Computed values

compound; space group; system; method; remark; result
SiMe3Cl adsorbed on bare α-Al2O3(0001); -; coverage 0.73 per nm², reacted: split into SiC3H9 (on O) and Cl (on Al), 1 Si-Cl bond opened; rev-vdW-DF2//r²SCAN+rVV10; "not checked against measurements; other products may be lower"; adsorption energy of the reacted state relative to the gas-phase molecule (negative if exothermic) -1.86 eV
F-terminated Si(111) with one F per top-layer Si atom; -; etch step (*Si)3SiF + ClF(g) → (*Si)2SiF2 + *SiCl (ClF breaking the Si-Si back bond), 1.15 nm² slab cell; rev-vdW-DF2//r²SCAN+rVV10; "not checked against measurements; a ligand bridges two atoms, which the equation doesn't show; other bonds change too"; energy of the product relative to the separated reactants -2.34 eV
an isolated pair of neutral Al and Ca atoms; -; lowest electronic state found; scalar-relativistic r²SCAN; -; "energy separation of the two lowest-lying electronic configurations found at an internuclear distance of 0.8 Å 0.04 eV; energy separation of the two lowest-lying electronic configurations found at an internuclear distance of 0.9 Å 0.55 eV; energy separation of the two lowest-lying electronic configurations found at an internuclear distance of 1 Å 0.85 eV; energy separation of the two lowest-lying electronic configurations found at an internuclear distance of 1.1 Å 0.11 eV; energy separation of the two lowest-lying electronic configurations found at an internuclear distance of 1.2 Å 0.36 eV; energy separation of the two lowest-lying electronic configurations found at an internuclear distance of 1.3 Å 0.47 eV"
reaction Co(CH2CHCH2)(CO)3(g) + Al(C2H5)3(g) → CoAl(s) + 9/2 C2H4(g) + 3 CO(g) + H2(g); -; -; ωB97M-V with measured sublimation enthalpies and rev-vdW-DF2's formation energy of the solid; this method missed its lab check; 298 K reaction enthalpy 1.53 eV
HfO2:Y (Pca2₁, 6.25% cation-site substitution, 1.56% of O sites vacant for charge balance); -; (111) film, -2% biaxial strain, one Hf30Y2O63 SQS; r²SCAN+rVV10; -; "volumetric mass density 10.359 g/cm3; effective polar phonon frequency 318 cm^-1"
one Ga atom on defect-free freestanding single-layer 1T-HfS2; -; -; rev-vdW-DF2 on r²SCAN+rVV10 geometries; "the same calculation in r2SCAN+rVV10 missed its lab check; may not be converged"; penetration transition-state energy vs. free atom 1.88 eV
the reaction H2* + Cl* → HCl* + H* on Si-terminated NiSi2(111); -; -; harmonic transition-state theory on r²SCAN+rVV10//rev-vdW-DF2; the same calculation in rev-vdW-DF2 missed its lab check on barriers; "lg(k_f/s⁻¹) at 200 °C, site-normalised, unit coverages -3.3; lg(k_f/s⁻¹) at 300 °C, site-normalised, unit coverages -1.2; lg(k_f/s⁻¹) at 400 °C, site-normalised, unit coverages 0.3; common logarithm of the rate constant of the back reaction in s⁻¹ per site, at 300 °C and unit coverages 8.3"
HfZrO4; Cmmm, no. 65; interstitial silicon (Si_i), chemical potentials referenced to the elemental phases; rev-vdW-DF2 with HSE06 band edges; "a lower state may be missing; an unsure finite-size correction; not checked against measurements"; "midgap formation energy -1.10 eV; favoured charge state with the Fermi energy at the middle of the band gap 4 e"
Si0.5Ge0.5(100)-(2×1) slab whose dimer atoms each carry one H; -; "O atom (in C2H2F3O2; bonded to H and C) of reacted CF3COOH (turned into C2H2F3O2 (with H from the slab, on Si)), adsorption density 0.82 nm⁻²"; HSE06 ΔSCF on r²SCAN+rVV10 geometries; "one random arrangement of the alloy; other products may be lower"; O 1s core-level binding energy (CLBE, from the surface's pre-adsorption vacuum level, aligned to one measured peak) 538.02 eV
elementary step AlHCl2* + * → AlHCl* + Cl* on Ru(0001); -; -; optB88-vdW//rev-vdW-DF2; this method puts whole depositions too far uphill; reaction energy with each species adsorbed separately -0.27 eV
m-HfO2; -; calcium substituting for hafnium adjacent to nitrogen substituting for oxygen (Ca_Hf–N_O), charge +2, at a 3-fold site of O, C1 symmetry, local vibrational mode: the 2nd highest of 2, an asymmetric O-N-O stretch; r2SCAN; its lab check passed, but had no case like this; "vibrational frequency in the harmonic approximation 889 cm^-1; ν̃_harm (¹⁴N → ¹⁵N at the defect's N) 874 cm^-1; harmonic LVM frequency with one ¹⁶O located 1.38 Å from the defect N replaced by ¹⁸O 876 cm^-1"
substitutional Mg at the Al site 4.3 Å below the Al/Rh-terminated RhAl(110) surface; -; -; RPBE on rescaled rev-vdW-DF2 geometries; the same calculation in rev-vdW-DF2 missed its lab check on pure metals; E_f(Mg_Al) with respect to solid Mg and Al 0.79 eV